Simulation summary

Task: estimate the RPBE on rescaled r2SCAN geometries result for F at a vacancy trap on the Ta sublattice of Ta<sub>5</sub>N<sub>6</sub> (P6<sub>3</sub>/mcm, No. 193) (lowest-energy Ta site, F coordinated by 2 Ta and 4 N) (remark: not checked against measurements; the real crystal is probably full of vacancies, unlike this ideal one; includes the vacancy's move to another kind of site; a site further from the vacancy may bind it more).
Answer: vacancy trapping energy of interstitial fluorine neglecting zero-point energy (positive when trapping is favorable) 0.25 eV and trapping energy of interstitial fluorine at the vacancy (positive if trapping is favourable, including r2SCAN zero-point energy) 0.24 eV